With r2SCAN, we obtain for the (01$\bar{1}$4) facet of PdAu$_2$ [P$\bar{3}$m1, no. 164] a work function of 5.09 eV.

With r2SCAN, we obtain for the (001) surface of BaZrOs3PtAl3 [Pmmn] a work function of 2.12 eV.

With r2SCAN, we obtain for the (112) facet of Pd$_3$Pb$_3$Bi$_4$ [P4/m, no. 83] a work function of 4.13 eV.

With r2SCAN, we obtain for the (100) surface of ScZr2Al [I4/mmm] a work function of 3.59 eV.